Calculated properties

Compound, Space group, Case, Method, Remark, Result
InGa2Bi3, I-4m2, "+3% biaxial strain in the (001) plane, other dimensions held", DFT (PBE), doubtful, ΔE vs. the undeformed cell 13.58 meV/atom
AgCuS, Cmcm, +3% biaxial strain in the (001) plane, DFT (PBEsol), doubtful: it relaxed to a cell whose proportions differ from the given one's by over 8%, ΔE vs. the undeformed cell 13.14 meV/atom; mean in-plane stress (negative in compression) 3.955 GPa